DFT results

Crystal	Symmetry	Case	Method	Remark	Ratio of deuterium's diffusivity to hydrogen's (100 °C)	Ratio of deuterium's diffusivity to hydrogen's (400 °C)	Ratio of deuterium's diffusivity to hydrogen's (800 °C)
ZrC	Fm-3m, #225	interstitial H (H_i) diffusion, over-barrier hopping only	r2SCAN + harmonic transition-state theory	not checked against measurements; most of the impurity would be trapped at vacancies, so a measured diffusivity would be lower	0.24	0.45	0.58